DFT results

ordered Rb0.5Li0.5LuO2 in R3m by r2SCANh → net magnetic moment 0.00 μB per atom
w-BN by vdW-DF-cx → net magnetic moment 0.00 μB per atom
NbMn2H7 in Cc by DFT-r2SCAN → net magnetic moment 0.00 μB per atom
CsB2F7 in P1 by r2SCAN0 → net magnetic moment 0.00 μB per atom
CsMo2F7 in P4/nbm by DFT-r2SCAN → net magnetic moment 0.00 μB per atom
YRuB2 in Pnma by DFT-r2SCAN → net magnetic moment 0.00 μB per atom
Y2Ni2C in P6_3/mmc by DFT-r2SCAN → net magnetic moment 0.00 μB per atom
CrZnAl2 in I4/mmm by DFT-r2SCAN → net magnetic moment 0.00 μB per atom